Computed values

formula & system & method & remark & result \\
\hline
otherwise H-covered Si(001)-2×1 with rebonded SB steps & reaction CH3* + H* → CH4(g) (recombinative desorption) at the two atoms of the upper terrace's last dimer (Si-CH3 and Si-H), 4.73 nm² cell & HSE06-D3(BJ)//r²SCAN+rVV10 & r2SCAN+rVV10 missed its lab check on barriers; a bare dimer is flat rather than buckled in some state & Ea 2.84 eV; energy barrier of the reverse surface reaction, from adsorbed products 1.17 eV \\
Ge(100)-2×1 with the dangling bond of every dimer atom saturated by one H & etch step (*Ge)GeF3 + HF(g) + NH3(g) → *GeH + GeF4(g) + NH3(g) (HF breaking the last Ge-Ge back bond, with NH3 as the proton's relay; once the site has reacted with 2 HF), 1.28 nm² cell & RPBE//r²SCAN+rVV10 & r2SCAN+rVV10 missed its lab check on barriers; a higher saddle may lie on the way; the saddle covers only part of the step & activation energy, Ea, relative to an intermediate 1.05 eV; energy of the transition state with respect to the infinitely separated reactants 0.73 eV; overall activation barrier including desorption (largest uphill energy difference from any state to a later one) 1.05 eV \\
hydroxylated α-cristobalite SiO2(101) (single silanols, 4.9 OH/nm²) & reaction O-GaEt2* + H2 → O-GaHEt* + C2H6 (co-reactant's ligand exchange; following O-H* + GaEt3 → O-GaEt2* + C2H6; the grafted Ga is bonded to one O and one OH of the surface), 1.63 nm² cell & HSE06-D3(BJ)//r²SCAN+rVV10 with a CCSD(T) cluster correction & r2SCAN+rVV10 missed its lab check on barriers & activation energy Ea measured from the adsorbed state 2.03 eV; barrier height measured from the separated reactants 1.95 eV; reverse energy barrier from the product state before desorption 2.61 eV; largest energy rise from any state to any later state along the reaction coordinate, including product desorption 2.03 eV \\